Simulation summary

r²SCAN+U run on FeF3 (R32, rhombohedral) finished: in-plane strain for the best match to the Ni(111) substrate without symmetry breaking = 0.3 %, MCIA on the nickel (111) substrate for mismatch up to 2% = 21 Å², misfit strain for the best simple lattice match to Ni(111) = 0.3 %